Calculated properties

polar orthorhombic (Pca21) ZrO2 with Te on 3.12% of the cation sites, stress-free, one quasi-random Zr31TeO64 cell, single domain, axis 1 the long one and 3 along the polarization as counted from fluorite
functional: PBEsol
remark: not checked against measurements
C44: 82 GPa
C55: 85 GPa
C66: 117 GPa

Ga2O3 in C2/m, β-gallia-type structure, axes b < c < a, β = 104°, in tension along [10-1], other stresses relaxed
functional: PBEsol
remark: past the first instability in r2SCAN
true tensile stress at 10% strain: 14.2 GPa
true tensile stress at 10.6% strain: 14.3 GPa
true tensile stress at 10.9% strain: 14.1 GPa
true tensile stress at 11.2% strain: 13.6 GPa
true tensile stress at 12.5% strain: 10.8 GPa

anatase-phase TiO2 with 1 Al substituted for Ti and 1 H inserted interstitially in a cell of 8 formula units, lowest arrangement found, stress-free
functional: HSE06 on r2SCAN+rVV10 geometries
remark: the same calculation in r2SCAN+rVV10 missed its lab check; these methods wrongly put other TiO2 phases below rutile
ΔE vs. rutile: -58.6 meV per formula unit

zinc-blende GaAs, point defect Ni_Ga, net spin 3 μB at charge 0 and 2 μB at charge -1
functional: HSE06
ΔQ (0/-1): 2.90 amu^½ Å
maximum ionic displacement between the 0 and -1 charge states: 0.16 Å

wurtzite GaN in P6_3mc, nearest-neighbor H_i–As_N pair, net spin 1 μB at charge 0 and 0 μB at charge -1, in a metastable form at charge 0
functional: DD-r2SCAN
remark: one charge is never the lowest (negative U); other motions may carry the capture; the carrier moves to other atoms on the way, and a lower barrier may exist; such barriers missed their lab check, and real ones can be far lower
Marcus activation energy for hole capture by the defect in charge state -1: 0.46 eV

the gas-phase addition WOF4 + SiH2Cl2 → W(SiH2ClO)ClF4
functional: transition-state theory with Eckart tunneling on PW6B95-D3(BJ)//ωB97X-D3(BJ)
remark: not checked against measurements; may be far slower at low pressure
log₁₀ of the rate coefficient in cm³ molecule⁻¹ s⁻¹ at 100 °C in the high-pressure limit: -25.1
log₁₀ of the rate coefficient in cm³ molecule⁻¹ s⁻¹ at 200 °C in the high-pressure limit: -22.9
log₁₀ of the rate coefficient in cm³ molecule⁻¹ s⁻¹ at 300 °C in the high-pressure limit: -21.5
log₁₀ of the rate coefficient in cm³ molecule⁻¹ s⁻¹ at 400 °C in the high-pressure limit: -20.4

2H-WSe2, point defect Nb_W
functional: HSE06
remark: may be too deep; less sure for a partly filled d or f shell; this method missed its lab check
trap level E_t − E_v (-/0): 0.16 eV
trap depth E_c − E_t (-/0): 1.35 eV

gaseous MoCl3⁺, triplet, cation of: molybdenum trichloride
functional: PBE0-D3(BJ)//ωB97X-D3(BJ)
remark: the singlet is spin-contaminated, so the true gap may differ much
E_el(S = 0) − E_el(S = 1): 0.28 eV

amorphous In-Ga-Zn oxide (In:Ga:Zn = 2:1:3), In atom (bonded to 5 O; to 6 O without the defect; 3.70 Å from the defect) at interstitial H (charge +1; as a hydroxyl; nearest metals Zn at 2.3 Å, Zn at 2.4 Å, Ga at 2.5 Å, In at 2.9 Å and In at 2.9 Å)
functional: r2SCAN
remark: such values missed their lab check, which had only other elements; a learned potential made the glass
C_Q(¹¹⁵In): 232 MHz
quadrupole asymmetry parameter η: 0.74

N on O's site in amorphous In-Ga oxide (In:Ga = 1:1), at an O site originally bonded to Ga at 1.88 Å, Ga at 1.90 Å, In at 2.18 Å, Fermi level at the conduction band minimum, against ½N2 and ½O2
functional: HSE06 (relaxed in HSE06)
remark: a learned potential made the glass; not checked against measurements, and a related check on crystals missed; one site in one model; may include the glass's own relaxation
charged-state formation energy (q = +1): 4.89 eV
charged-state formation energy (q = 0): 4.59 eV
charged-state formation energy (q = -1): 3.46 eV

zinc-blende BAs, point defect Fe_i
functional: DD-RSH-CAM
remark: a lower state may be missing; a charge may not be stable; this method missed its lab check
highest thermodynamically stable charge state: 2 e

bixbyite In2O3(111) with a bridging hydroxyl coverage of 3.4 OH/nm², reaction OH* + aniline → NHPh* + H2O (surface group's replacement), 1.78 nm² cell
functional: r2SCAN+rVV10
Bader charge of reacting O (TS): -1.22 e
Bader charge of reacting N (TS): -1.23 e
Bader charge of reacting H (TS): 0.58 e

SiH4 on clean anatase TiO2(101), coverage 0.86 per nm², intact
functional: ωB97M-V//r2SCAN+rVV10
remark: not checked against measurements
adsorption energy (negative if bound): -0.35 eV

polar orthorhombic (Pca21) HfO2 with Ti on 12.5% of the cation sites, stress-free, one quasi-random Hf28Ti4O64 cell, single domain, axis 1 the long one and 3 along the polarization as counted from fluorite
functional: HSE06
remark: not checked against measurements
C11: 196 GPa
C22: 381 GPa
C33: 375 GPa
C23: 101 GPa
C13: 24 GPa
C12: 63 GPa

m-ZrO2, nearest-neighbor H_i–Va_O pair, charge -2, spin 1/2, on the O site with 4 Zr at a mean 2.21 Å, about C1 symmetry, nucleus: O with 4 Zr at 2.13 to 2.29 Å, 2.29 Å from the atom with the most spin
functional: PBEsol on HSE06 geometries
¹⁷O isotropic hyperfine coupling constant: -1.70 MHz
¹⁷O dipolar hyperfine coupling T (A∥ = a_iso + 2T): -2.69 MHz
electric quadrupole interaction constant eQV_zz/h of O-17: -0.56 MHz
N↑ − N↓ in the atom's Voronoi cell: 0.034 electrons

B3 AlAs, vanadium replacing Al
functional: DD-RSH-CAM
remark: less sure for a partly filled d or f shell; this method missed its lab check
trap level E_t − E_v (-/0): 1.55 eV
trap depth E_c − E_t (-/0): 0.68 eV

breaking of the In-Sb bond in a cluster model of InSb, In(OH)2(H2O)-SbH2, on reaction with OH⁻ in the aqueous phase, 3 further explicit waters, etchant at 1 mol/L, hydrolysis
functional: ωB97M-V/SMD//B3LYP-D4
remark: this method missed its lab check; the metal has fewer neighbors than in many solids, so may react far more easily than its film; the metal may hold too few waters; ωB97M-V's barriers on metals are below measured ones
gas-phase electronic term ΔE‡_gas of the Gibbs energy of activation at 25 °C: 114.6 kJ/mol
solvation part of ΔG_act (continuum model, T = 25 °C): 31.0 kJ/mol
ΔZPE term of the free-energy barrier ΔG‡ at 25 °C: -19.4 kJ/mol
thermal enthalpy correction to ΔG‡ (excluding ZPE) at 25 °C: 0.7 kJ/mol
entropic contribution (−TΔS‡) to the Gibbs free energy of activation at 25 °C: -2.8 kJ/mol

bare (100)-oriented silicon surface with asymmetric dimers in a primitive (2×2) pattern, O atom (bonded to C, and to Si of the surface; O-C 1.31 Å, O-surface Si 1.83 Å) of intact adsorbed Mo(CO)6, coverage 0.85 per nm²
functional: HSE06 ΔSCF on r2SCAN+rVV10 geometries
remark: not checked against measurements; at best metastable, as a reacted form is lower; less sure, as electrons probably drifted into a level that the hole pulls down
core-level O 1s binding-energy shift (relative to O bonded to C in gaseous hexacarbonylmolybdenum): -2.55 eV

InN in P6_3mc, 90° Shockley partial on (0001), Burgers vector 1/3⟨1-100⟩, line along ⟨11-20⟩, glide plane (0001), core structure: glide set, with the double-period reconstruction, dipole array with cores 17 Å apart
functional: r2SCAN
remark: not checked against measurements
elastic energy prefactor Kb²/(4π) of the dislocation line: 0.177 eV/Å
dislocation excess volume per unit length (average of In and N cores): 0.0 Å³/Å

[La(C4H4O6)(H2O)7]⁺(aq), capped square antiprismatic, singlet, ligand bound by 2 carboxyl O, protonated at alcohol O ×2; ligand, in any protonation state: L-tartrate
functional: ωB97M-V/SMD//B3LYP-D4 with no outer waters
E_HOMO: -9.682 eV
ε_LUMO (orbital may be diffuse): 0.323 eV
solvation free energy (continuum model): -582.1 kJ/mol
dipole moment μ about the centre of mass: 33.31 D

non-crystalline In-Ga oxide of metal composition In:Ga = 2:1, Ga atom (with a share of the trapped electrons; neighbours O at 1.86, 1.91 and 1.96 Å; nearest metal In at 3.05 Å; 1.78 Å from the defect) at an O vacancy (charge 0; the missing O was bonded to 1 In and 2 Ga; nearest metals In at 1.7 Å, Ga at 1.8 Å, Ga at 2.5 Å, Ga at 3.3 Å and In at 3.4 Å)
functional: r2SCAN
remark: a learned potential made the glass; includes a lasting rearrangement of the glass
n_s(defect) − n_s(no defect) within the same atom's sphere: 0.10

gaseous TaMe4, name: tetramethyltantalum
functional: ωB97M-V//ωB97X-D3(BJ)
remark: not checked against measurements
negative-ion vertical detachment energy: 0.49 eV

gaseous CHBrI2, name: bromodiiodomethane
functional: ωB97X-D3(BJ)
θ(I–C–I): 112 deg

H interstitial in amorphous In-Ga-Zn-O (In:Ga:Zn = 3:1:1), mean over O sites bonded to 4 In
functional: r2SCAN
remark: a learned potential made the glass; not checked against measurements
relative site energy versus the average O site (q = +1): 0.12 eV

(0001) surface of fluorinated α-Al2O3, 15.3 F atoms/nm², top Al atom (originally bonded to 3 O and 3 F) carrying 3 I (the surface has 3 F fewer), 1.37 nm² cell
functional: r2SCAN+rVV10
Bader charge of the Al atom: 2.30 e
sum of the Bader charges of the ligands: -2.16 e
outward shift of the Al atom: 2.86 Å
shortest bond distance from the Al atom to the surface: 1.90 Å
number of remaining Al–surface bonds: 1

interstitial Tl impurity in hydrogenated silicon carbonitride dielectric (amorphous SiCN:H, [H] = 39 at.%), charge +1, mean over cells
functional: DD-PBE0 on r2SCAN geometries
remark: not checked against measurements; the glass is a bond-switching model
energy barrier to migrate 10 Å from the most stable site: 0.95 eV

wurtzite AlN in P6_3mc, point defect O_i, charge -2, no free-carrier scattering, 1e20 defects/cm³, 300 K, relaxation-time approximation
functional: PBEsol (partly with r2SCAN force constants) + T-matrix and Boltzmann transport
remark: the same calculation in r2SCAN missed its lab check on dopants that give free carriers; the defect's scattering is probably a little low
50% accumulation frequency of the lattice thermal conductivity: 3.7 THz
MFP at the 50% point of the phonon thermal conductivity accumulation function: 83 nm

reaction AlCpI2* → AlI2* + (Cp)* on Al/Co-terminated CoAl(110)
functional: harmonic transition-state theory on r2SCAN+rVV10//rev-vdW-DF2
remark: the same calculation in rev-vdW-DF2 missed its lab check on barriers; the energy of spin polarization is rev-vdW-DF2's; the barrier may be far too high, as the path may not begin at the reactant's lowest pose; only an estimate, as no saddle converged; the slab's lower magnetic state isn't used
log10 of the fraction of gas-phase collisions with the surface that lead to reaction at 300 °C: 0.0

Cu at the Σ7 (321)[-111] symmetric tilt grain boundary in fcc Rh, one solute atom per 0.81 nm²
functional: RPBE
remark: the same calculation in r2SCAN missed its lab check
minimum segregation energy over all sites, relative to a substitutional site in bulk Rh (negative if bound): -0.18 eV

Cu in Fm-3m, Zn substituting for Cu at the unstable stacking fault for 1/6[11-2] slip on (111)
functional: RPBE on r2SCAN geometries
remark: not checked against measurements
segregation energy at the site closest to the fault plane (negative = bound): -0.026 eV

Cu_Si in CoSi2(111) (Si termination, depth 6.1 Å)
functional: r2SCAN+rVV10 on rescaled rev-vdW-DF2 geometries
remark: the same calculation in rev-vdW-DF2 missed its lab check on pure metals; the thin clean slab is slightly more stable with its upper planes slid
Cu_Si defect formation energy with chemical potentials from solid Cu and solid Si: 1.48 eV

clean Mo(110), C atom (in C4H9S; bonded to 2 H, C and S) of reacted BuSH (split into C4H9S (on Mo) and H (on Mo)), coverage 0.89 per nm²
functional: RPBE ΔSCF on r2SCAN+rVV10 geometries
remark: not checked against measurements; other products may be lower
core-level C 1s binding-energy shift (relative to C bonded to 2 H, C and S in gaseous BuSH, after adding the adsorbate-free surface's work function): -1.96 eV